Within r2SCAN shifted to the HSE06 gap, IrBiP in P21/c is found to have a calculated onset above band gap of 0.26 eV, an onset of direct absorption at 10 per μm of 1.02 eV, a direct absorption at 589 nm of 43 per μm and an efficiency of an ideal solar cell 0.5 μm thick by direct absorption of 10.0 %. rhombohedral U<sub>3</sub>NiCs<sub>2</sub>O<sub>12</sub> in R-3m was studied in r2SCAN+U shifted to the HSE06 gap, where its calculated onset above band gap equals 0.10 eV, its onset of direct absorption at 10 per μm equals 2.64 eV, its direct absorption at 589 nm equals 0.00 per μm and its efficiency of an ideal solar cell 0.5 μm thick by direct absorption equals 13.8 %. Within r2SCAN shifted to the HSE06 gap, triclinic Pt<sub>3</sub>Cu<sub>2</sub>O<sub>8</sub> in P-1 is found to have a calculated onset above band gap of 0.11 eV, an onset of direct absorption at 10 per μm of 2.45 eV, a direct absorption at 589 nm of 0.00 per μm and an efficiency of an ideal solar cell 0.5 μm thick by direct absorption of 13.7 %. Within r2SCAN+U+rVV10 shifted to the HSE06 gap, monoclinic TiCsI<sub>3</sub> in C2/c is found to have a calculated onset above band gap of 0.19 eV, an onset of direct absorption at 10 per μm of 4.02 eV, a direct absorption at 589 nm of 0.00 per μm and an efficiency of an ideal solar cell 0.5 μm thick by direct absorption of 4.0 %. Fe5Nb(PO4)6 in P1 was studied in r2SCAN+U shifted to the HSE06 gap, where its calculated onset above band gap equals 0.01 eV, its onset of direct absorption at 10 per μm equals 3.74 eV, its direct absorption at 589 nm equals 0.00 per μm and its efficiency of an ideal solar cell 0.5 μm thick by direct absorption equals 8.0 %. monoclinic Ca<sub>4</sub>RaTe<sub>5</sub> in C2/m was studied in r2SCAN+rVV10 shifted to the HSE06 gap, where its calculated onset above band gap equals 0.72 eV, its onset of direct absorption at 10 per μm equals 3.30 eV, its direct absorption at 589 nm equals 0.00 per μm and its efficiency of an ideal solar cell 0.5 μm thick by direct absorption equals 3.5 %. monoclinic AlAg<sub>2</sub>CaF<sub>8</sub> in P2/m was studied in r2SCAN shifted to the HSE06 gap, where its calculated onset above band gap equals 0.06 eV, its onset of direct absorption at 10 per μm equals 1.01 eV, its direct absorption at 589 nm equals 0.40 per μm and its efficiency of an ideal solar cell 0.5 μm thick by direct absorption equals 16.8 %. trigonal ordered PbI<sub>0.75</sub>Br<sub>1.25</sub> in P3m1 was studied in r2SCAN shifted to the HSE06 gap with spin–orbit coupling, where its calculated onset above band gap equals 0.23 eV, its onset of direct absorption at 10 per μm equals 3.06 eV, its direct absorption at 589 nm equals 0.00 per μm and its efficiency of an ideal solar cell 0.5 μm thick by direct absorption equals 11.2 %.